First-principles data

Q: What does PBE+D3(BJ) give for trigonal TiSSe (space group No. 156)?
A: The D(E) averaged from about 0.2 eV below to about 0.2 eV above E_F is 0.252 states/eV per atom and the ⟨v_F⟩ is 3.671 10⁵ m/s.

Q: What does DFT-PBE give for a sheet of TiTe2?
A: The D(E) averaged from about 0.2 eV below to about 0.2 eV above E_F is 0.476 states/eV per atom.